When RuAl7 (space group Pmmm) is calculated with PET-OMAD-S (machine-learned potential), the shear modulus (Hill average) is 45.20 GPa, the Young's modulus (Hill average) is 118.3 GPa, the Poisson's ratio (Hill average) is 0.308, the longitudinal speed of sound in a polycrystal is 6.424 km/s, the transverse speed of sound in a polycrystal is 3.382 km/s and the elastic Debye temperature is 454.2 K.